{"compound": "Cs2PtAs2", "space_group": "Cmcm", "method": "PBEsol", "remark": "doubtful", "CBM effective mass [mₑ]": 0.63}